DFT results

At the B3LYP-D4/C-PCM level, the second transition state in the aqueous cleavage of the Si-H bond of SiH(SiH3)2-H (a cluster model of silicon) by NH2O⁻ (3 further explicit waters, etchant at 1 mol/L, associative path; at this point: Si-H breaks and H transfer) shows a silicon–hydrogen separation along the bond to the leaving group of 2.172 Å and an abs(ν_imag) of 556 1/cm.
At the B3LYP-D4/C-PCM level, the intermediate in the aqueous cleavage of the Si-H bond of Si(GeH3)F2-H (a cluster model of SiGe) by HF (3 further explicit waters, etchant at 1 mol/L, associative path; at this point: adduct) shows a silicon–hydrogen separation along the bond to the leaving group of 1.479 Å.
At the B3LYP-D4/C-PCM level, the intermediate in the aqueous cleavage of the Si-H bond of Si(SiH3)F2-H (a cluster model of silicon) by HF (3 further explicit waters, etchant at 1 mol/L, associative path; at this point: adduct) shows a silicon–hydrogen separation along the bond to the leaving group of 1.479 Å.
According to ωB97X-D3(BJ), gaseous SiH(vinyl) (name: hydrido(vinyl)silicon) has a silicon–hydrogen distance (centre to ligand) of 1.524 Å, a silicon–carbon distance (centre to ligand) of 1.871 Å and a C–Si–H angle of 97 °.
At the B3LYP-D4/C-PCM level, the second intermediate in the aqueous oxidation of the Si-H bond of Si(GeH3)2(OH)-H (a cluster model of SiGe) by peracetic acid (3 further explicit waters, etchant at 1 mol/L, multistep oxidation; at this point: adduct) shows a silicon–hydrogen separation along the bond to the leaving group of 1.478 Å.
At the B3LYP-D4/C-PCM level, the first transition state in the aqueous cleavage of the Si-H bond of Si(OSiH3)(SiH3)2-H (a cluster model of silicon's native oxide) by HF (3 further explicit waters, etchant at 1 mol/L, associative path; at this point: Si-F forms and 2 H transfers) shows a silicon–hydrogen separation along the bond to the leaving group of 1.480 Å, an abs(ν_imag) of 505 1/cm, a length of the forming Si–F bond of 2.025 Å and an angle between the forming bond and the leaving-group bond of 82 °.
At the ωB97X-D3(BJ) level, the gas-phase silylation TS for SiHCl3 + Si2H6 → SiH3SiCl3 + SiH4 (singlet reaction channel) shows a length of the forming Si–H bond of 1.72 Å and a forming-bond Si-H Mayer BO of 0.35.
At the B3LYP-D4/C-PCM level, the first intermediate in the aqueous cleavage of the Si-H bond of Si(OSiH3)3-H (a cluster model of silicon's native oxide) by OH⁻ with N(CH3)4⁺ (3 further explicit waters, etchant at 1 mol/L, its parts already together, associative path; at this point: adduct) shows a silicon–hydrogen separation along the bond to the leaving group of 1.486 Å.